We ran PBE+D3(BJ) on a sheet of InGaSeTe (two layers, turned 180°, Se over In) (remark: doubtful) and found that its ionization energy is 4.78 eV.
We ran PBE+D3 on a two-dimensional crystal of Sb2SSeTe (two monolayers in the same orientation, tellurium above antimony) (remark: doubtful) and found that its ionization energy is 5.83 eV.
When a sheet of Bi2Se2Te (two layers, parallel, Se over Se) is calculated with LAK, the ionization energy is 5.89 eV.
When a sheet of InTe (two layers, parallel, Te over Te) is calculated with hybrid DFT (HSE06), the ionization energy is 5.57 eV.
We ran MS2 on a two-dimensional crystal of CdCl2 (cadmium dichloride) (two monolayers stacked with a 180° twist, chlorine above cadmium) and found that its ionization energy is 8.25 eV.
When a two-dimensional crystal of TiSe2 (titanium(IV) selenide) (two monolayers stacked with a 180° twist, selenium above titanium) is calculated with WC, the ionization energy is 5.93 eV.
When a sheet of Ga2SeS (two layers, parallel, S over Se) is calculated with PBE+D3+SOC (remark: doubtful), the ionization energy is 5.50 eV.
We ran PBE+D3(BJ) on a two-dimensional crystal of AsSbSe2Te (two monolayers stacked with a 180° twist, selenium above tellurium) (remark: doubtful) and found that its ionization energy is 5.20 eV.